Calculated properties

With PBEsol, we obtain for Cu diffusion along the Σ19 (331)[1-10] symmetric tilt grain boundary in fcc Al (remark: the same calculation in r2SCAN missed its lab check) a migration energy of the Cu–vacancy pair on Al sites along [1-10] of 0.56 eV, a migration energy of the Cu–vacancy pair on Al sites along [11-6] of 0.90 eV, a Cu interstitial/interstitialcy migration energy, [1-10] direction of 0.18 eV and a Cu interstitial/interstitialcy migration energy, [11-6] direction of 1.24 eV.